DFT results

Task: estimate the PBEsol result for H/Cl-terminated Si(111) (H:Cl = 2:1, ε = +0.5%) (remark: counted from the hydrogen-terminated face).
Answer: additional surface stress 0.0283 N/m

Task: estimate the PBEsol result for ⅓ As + ⅓ F + ⅓ Sb on Ge(111) at +3% strain (remark: counted from the hydrogen-terminated face).
Answer: additional surface stress 0.223 N/m

Q: What does PBEsol give for F/NC/P-terminated 3C-SiC(111) (1:1:1, C face, ε = +3%) (remark: counted from the hydrogen-terminated face)?
A: The additional surface stress is -4.92 N/m.

Q: What does our DFT code (LDA) give for diamond (111) terminated with 2/3 H and 1/3 F under −1% strain (remark: counted from the hydrogen-terminated face)?
A: The additional surface stress is 0.155 N/m.

Q: What does PBEsol give for CN/3C-SiC(111) (C face, ε = +1%) (remark: counted from the hydrogen-terminated face)?
A: The additional surface stress is -1.98 N/m.

Task: estimate the VASP (PBE) result for ⅓ Br + ⅓ H + ⅓ OH on Si(111) at −2% strain (remark: counted from the hydrogen-terminated face).
Answer: additional surface stress 0.0237 N/m